| compound | space group | theory | volume [Å³/atom] |
|---|---|---|---|
| orthorhombic K3RbSeTe4 | Imm2, #44 | MACE-MPA-0 (machine-learned potential) | 45 |